Simulation summary

## TiPo (P63/mmc), Zr substituting for Ti, 1 in 18
DFT-r2SCAN results
remark: doubtful: it relaxed to a cell whose proportions differ from the given one's by over 8%
density of states within about 0.4 eV of the Fermi level: 1.099 states/eV per atom

## Ti2NbTa2C5 (R-3m), Hf substituting for Ti, 1 in 8
DFT-PBEsol results
density of states within about 0.4 eV of the Fermi level: 0.294 states/eV per atom

## BaPt<sub>2</sub>Cd<sub>4</sub> (P4<sub>2</sub>/mnm)
DFT-PBEsol results
density of states within about 0.4 eV of the Fermi level: 0.365 states/eV per atom

## SrCa<sub>2</sub>Ga<sub>2</sub> (I4/mmm), Ta-on-Sr substitution (TaSr), 1/5 substitution
SOGGA results
density of states within about 0.4 eV of the Fermi level: 0.771 states/eV per atom

## A15 Ti<sub>3</sub>Pt, As-on-Ti substitution (AsTi), 1/24 substitution
r2SCAN+SOC results
density of states within about 0.4 eV of the Fermi level: 1.075 states/eV per atom

## ordered InSn<sub>0.5</sub>Ge<sub>0.5</sub>Te<sub>2</sub> (P2/m), Bi-on-Te substitution (BiTe) (next to 2 Ge, 3 In and 1 Sn), x_Bi = 12.5%
DFT-HSE06 results
density of states within about 0.4 eV of the Fermi level: 0.357 states/eV per atom

## La2RhCo3As4 (P-4m2), Sc substituting for La, 25% Sc
OFR2 results
density of states within about 0.4 eV of the Fermi level: 0.543 states/eV per atom
spin polarisation near the Fermi level: 8.61 %
net spin moment of the cell: 1.461 μB
largest spin moment on one atom: 0.803 μB

## ScTiCu4GaAl (P4/mmm), neutral Al vacancy, 32-atom cell
EV93 results
density of states within about 0.4 eV of the Fermi level: 0.387 states/eV per atom

## Cr<sub>2</sub>Ti<sub>2</sub>NbN<sub>5</sub> (I4mm)
DFT-r2SCAN results
remark: not the ground state
density of states within about 0.4 eV of the Fermi level: 0.341 states/eV per atom
spin polarisation near the Fermi level: -2.32 %
largest spin moment on one atom: 2.537 μB

## D022 niobium trialuminide, Zn-on-Nb substitution (ZnNb), 1/9 substitution
SCAN+rVV10 results
density of states within about 0.4 eV of the Fermi level: 0.208 states/eV per atom

## La<sub>2</sub>Y<sub>2</sub>PtCu<sub>3</sub> (Pmm2)
r2SCAN+rVV10 results
density of states within about 0.4 eV of the Fermi level: 0.786 states/eV per atom
energy of mixing from Y4PtCu3 and La4PtCu3 in the Pmm2 structure: 13.55 meV/atom

## TiRh<sub>2</sub>Ge (I4/mmm)
DFT-r2SCAN results
density of states within about 0.4 eV of the Fermi level: 0.454 states/eV per atom
shear modulus (Hill average): 78.22 GPa
Young's modulus (Hill average): 210.0 GPa
Poisson's ratio (Hill average): 0.342
longitudinal speed of sound in a polycrystal: 5.823 km/s
transverse speed of sound in a polycrystal: 2.851 km/s

## Hf5In (P4/mmm), Ti substituting for Hf (site 3 of 3), 1 in 20
DFT-HSE06 results
density of states within about 0.4 eV of the Fermi level: 0.723 states/eV per atom

## ZrTiIr (C2/m), Hf-on-Zr substitution (HfZr), 1/12 substitution
MS1 results
density of states within about 0.4 eV of the Fermi level: 0.725 states/eV per atom

## CaYSc2Se4 (P2/m), neutral Y-on-Ca antisite, 32-atom cell
r2SCAN+SOC results
density of states within about 0.4 eV of the Fermi level: 0.520 states/eV per atom

## SnNbTeS₂Se (Cm, No. 8)
rVV10 results
density of states within about 0.4 eV of the Fermi level: 0.384 states/eV per atom
highest zone-centre vibration of the computed cell: 375.5 cm⁻¹

## Au<sub>7</sub>ZnIn<sub>2</sub>Sb<sub>2</sub> (Fmmm)
r2SCAN-L results
density of states within about 0.4 eV of the Fermi level: 0.368 states/eV per atom

## LaAuGa2 (R-3m), neutral Ga-on-Au antisite, 32-atom cell
OFR2 results
density of states within about 0.4 eV of the Fermi level: 0.449 states/eV per atom

## BaSn<sub>2</sub>Ge<sub>2</sub> (I4/mmm), neutral interstitial C (C<sub>i</sub>), periodic cell with 25 atoms
r2SCAN+SOC results
remark: doubtful
density of states within about 0.4 eV of the Fermi level: 0.358 states/eV per atom

## Ru<sub>2</sub>RhNi<sub>2</sub>Al<sub>5</sub> (P4mm), neutral Ru monovacancy (VRu) (8-fold site), periodic cell with 40 atoms
DFT (LDA) results
density of states within about 0.4 eV of the Fermi level: 0.419 states/eV per atom

## Pd<sub>5</sub>Sn<sub>7</sub> (I4mm)
DFT-r2SCAN results
density of states within about 0.4 eV of the Fermi level: 0.352 states/eV per atom

## HfCo2B2 (I4/mmm), P substituting for B, 1 in 10
GAM results
density of states within about 0.4 eV of the Fermi level: 0.493 states/eV per atom

## Pt4Ag2Se7S (P1), middle pair
DFT-HSE06 results
density of states within about 0.4 eV of the Fermi level: 0.422 states/eV per atom

## PrY<sub>3</sub>Cu<sub>8</sub>P<sub>8</sub> (I4mm)
DFT-r2SCAN results
density of states within about 0.4 eV of the Fermi level: 0.276 states/eV per atom
spin polarisation near the Fermi level: 25.19 %
largest spin moment on one atom: 2.056 μB